Calculated properties

Experiment gives Na2O3Ti (phase not stated) a density of 3.19 g/cm³. We ran r2SCAN on Na₂O₃Ti in Cmc2₁ and found that its density is 2.72 g/cm³, its energy above competing phases is 34 meV/atom and its cohesive energy is 5.19 eV/atom.
When Be2H2PO3(H2PO2)2(OH) in P1 is calculated with PBE, the density is 1.24 g/cm³, the energy above competing phases is 37 meV/atom and the cohesive energy is 4.41 eV/atom.
We ran r2SCAN on dolomite-type barium titanium borate and found that its density is 4.18 g/cm³, its energy above competing phases is -8 meV/atom and its cohesive energy is 6.67 eV/atom.
Measurements on CoKO2 (P4/nmm) find a density of 3.65 g/cm³ (tetragonal, powder, directly measured, not X-ray density). When CoKO₂ in P4/nmm is calculated with r2SCAN+rVV10, the density is 3.87 g/cm³, the energy above competing phases is 23 meV/atom and the cohesive energy is 4.40 eV/atom.
When PbF3 in R-3 is calculated with r2SCAN, the density is 6.02 g/cm³ and the cohesive energy is 3.64 eV/atom.
When Ge₂MgOs in Immm is calculated with r2SCAN, the density is 8.33 g/cm³, the energy above competing phases is 203 meV/atom, the cohesive energy is 4.36 eV/atom and the states at Fermi level is 0.47 per eV per atom.
We ran r2SCAN+rVV10 on GdKO₃Pd in C2/m and found that its density is 6.56 g/cm³, its energy above competing phases is 2 meV/atom and its cohesive energy is 5.25 eV/atom.
We ran r2SCAN+rVV10 on ClLaP in C2/m and found that its density is 4.28 g/cm³ and its cohesive energy is 5.03 eV/atom.